Simulation summary

With SevenNet-0 (machine-learned potential), we obtain for tetragonal Mg5PrY2 (I4/mmm) (P = 4.5 GPa) a volume of 24.5 Å³ per atom. Calculations on cubic ordered Cs0.75Rb0.25F (Im-3m) with SCAN yield a volume of 22.7 Å³ per atom.